First-principles data

Formula	Symmetry	Case	Theory	Work function φ [eV]
SrRh2B2N(112) surface	I4/mmm, #139	outermost layer B, subsurface SrRh2N	r²SCAN	3.61
ZrCu5(111) surface	F-43m, #216	outermost layer 3 Cu, subsurface Zr	r²SCAN	4.90
YIrGe2(001) surface	Immm, #71	outermost layer 2 Ge, subsurface 2 Ir	r²SCAN	4.71
HoIr2(100) surface	Fd-3m, #227	outermost layer half a layer of Ir, subsurface Ho	r²SCAN	4.04
TaNi2TeSe(001) surface	Pnma, #62	outermost layer TeSe, subsurface 2 Ni	r2SCAN+rVV10	4.65
YNi4In	F-43m	(111) surface, ending in half a plane of In over 3 Ni	r²SCAN	4.28
La3Nb2N6(101) surface	I4/mmm, #139	outermost layer NbN, subsurface N	r²SCAN	2.51
MnCu4In(0001) surface	P6_3mc, #186	outermost layer In, subsurface Cu	r²SCAN	4.58
Ti2CrPt	P4/mmm	(001) surface, ending in Ti over Cr	r²SCAN	3.52
Mg3RuPd2Sn3(11-21) surface	P-62m, #189	outermost layer Ru, subsurface Sn	r²SCAN	4.30
CaIr3Si7(11-23) surface	R-3c, #167	outermost layer Si, subsurface 2 Si	r²SCAN	4.72
PrPdZn(10-10) surface	P-62m, #189	outermost layer Zn, subsurface Pd	r²SCAN	3.80